Q: What does PBEsol give for the (1 1 0) surface of ordered Ta0.5Nb0.5C (No. 123) (8.9 Å film)?
A: The mean NN distance is 2.128 Å, the film thickness t from the outermost nuclear positions is 6.758 Å and the shortest interatomic distance is 2.041 Å.

Q: What does PBE+D3(BJ) give for a 2D slab of Sn3PbO4 (No. 99) (2 layers)?
A: The mean NN distance is 2.243 Å, the separation of the outermost nuclei along the surface normal is 7.388 Å and the average interlayer spacing is 4.933 Å.

Task: estimate the PBE result for the (11-20) surface of ilmenite KSbO3 (5.5 Å film).
Answer: mean NN distance 2.080 Å, film thickness t from the outermost nuclear positions 5.369 Å and shortest interatomic distance 1.872 Å

Q: What does rev-vdW-DF2 give for a 2D slab of rhombohedral GeSe (No. 160) (2 layers)?
A: The mean NN distance is 2.563 Å, the separation of the outermost nuclei along the surface normal is 5.862 Å and the average interlayer spacing is 4.428 Å.

Task: estimate the PBE result for the (0 1 0) surface of PdCo4 (No. 71) (7.1 Å film).
Answer: mean NN distance 2.424 Å, film thickness t from the outermost nuclear positions 5.368 Å and shortest interatomic distance 2.350 Å

Task: estimate the PBE result for the (11-20) surface of MgZrO3 (R3c) (10.7 Å film).
Answer: mean NN distance 2.017 Å, film thickness t from the outermost nuclear positions 9.936 Å and shortest interatomic distance 1.892 Å

Task: estimate the PBEsol result for the (0 1 0) surface of ordered Sc0.5Al0.5N (No. 8) (10.2 Å film).
Answer: mean NN distance 1.910 Å, film thickness t from the outermost nuclear positions 8.827 Å and shortest interatomic distance 1.827 Å

Task: estimate the PBE result for the (1 0 0) surface of WTiO5 (No. 31) (7.6 Å film).
Answer: mean NN distance 1.779 Å, film thickness t from the outermost nuclear positions 6.502 Å and shortest interatomic distance 1.699 Å

Q: What does r2SCAN give for the (11-20) surface of Al2NP (No. 156) (5.2 Å film)?
A: The mean NN distance is 1.958 Å, the film thickness t from the outermost nuclear positions is 4.306 Å and the shortest interatomic distance is 1.798 Å.

Q: What does PBE give for the (0 1 0) surface of MoW2 (No. 69) (6.8 Å film)?
A: The mean NN distance is 2.693 Å, the film thickness t from the outermost nuclear positions is 4.353 Å and the shortest interatomic distance is 2.693 Å.

Task: estimate the PBE result for the (0 0 1) surface of MoSi (No. 198) (9.8 Å film).
Answer: mean NN distance 2.501 Å, film thickness t from the outermost nuclear positions 8.039 Å and shortest interatomic distance 2.446 Å

Task: estimate the PBEsol result for a (111) slab of Fe (about 7 Å thick, with Ru for the outermost Fe).
Answer: mean NN distance 2.389 Å, separation of the outermost nuclei along the surface normal 6.351 Å and substituent–host NN distance in the slab 2.378 Å

Q: What does r2SCAN+D3(BJ) give for a 2D slab of 2H-WSSe (No. 186) (1 layer)?
A: The mean NN distance is 2.450 Å, the separation of the outermost nuclei along the surface normal is 3.226 Å and the cell parameter a is 3.234 Å.

Task: estimate the PBEsol result for the (110) surface of NbAs (I41md) (4.9 Å film).
Answer: mean NN distance 2.587 Å, film thickness t from the outermost nuclear positions 3.975 Å and shortest interatomic distance 2.562 Å

Q: What does PBEsol give for the (010) surface of HfZrO4 (Pc) (5.2 Å film)?
A: The mean NN distance is 1.996 Å, the film thickness t from the outermost nuclear positions is 4.499 Å and the shortest interatomic distance is 1.987 Å.

Q: What does PBE give for the (100) surface of CoNiGeSi (P21) (9.1 Å film)?
A: The mean NN distance is 2.339 Å, the film thickness t from the outermost nuclear positions is 7.894 Å and the shortest interatomic distance is 2.289 Å.

Task: estimate the PBEsol result for the (1 0 0) surface of NiPdGe2 (No. 31) (7.0 Å film).
Answer: mean NN distance 2.362 Å, film thickness t from the outermost nuclear positions 5.131 Å and shortest interatomic distance 2.284 Å

Q: What does PBE give for the (100) surface of KAlF4 (I-4m2) (14.6 Å film)?
A: The mean NN distance is 1.885 Å and the film thickness t from the outermost nuclear positions is 13.90 Å.

Q: What does PBE give for the (11-20) surface of Sn3CGe2 (No. 156) (6.2 Å film)?
A: The mean NN distance is 2.400 Å, the film thickness t from the outermost nuclear positions is 5.256 Å and the shortest interatomic distance is 1.442 Å.

Task: estimate the PBEsol result for the (100) surface of YSc4N5 (C2/m) (18.6 Å film).
Answer: mean NN distance 2.157 Å, film thickness t from the outermost nuclear positions 17.13 Å and shortest interatomic distance 2.003 Å

Task: estimate the PBEsol result for the (0 0 1) surface of eta-Sn4Au (No. 68) (9.8 Å film).
Answer: mean NN distance 2.775 Å, film thickness t from the outermost nuclear positions 8.716 Å and shortest interatomic distance 2.726 Å

Task: estimate the PBEsol result for the (0 0 1) surface of ordered Hf0.5Ti0.5O2 (No. 113) (6.2 Å film).
Answer: mean NN distance 1.845 Å, film thickness t from the outermost nuclear positions 4.840 Å and shortest interatomic distance 1.795 Å

Q: What does PBEsol give for the (1 1 0) surface of Al3CoTi2 (No. 99) (4.1 Å film)?
A: The mean NN distance is 2.510 Å, the film thickness t from the outermost nuclear positions is 2.828 Å and the shortest interatomic distance is 2.355 Å.

Q: What does PBEsol give for the (010) surface of Ti5VC6 (C2/m) (4.5 Å film)?
A: The mean NN distance is 2.078 Å, the film thickness t from the outermost nuclear positions is 2.984 Å and the shortest interatomic distance is 2.057 Å.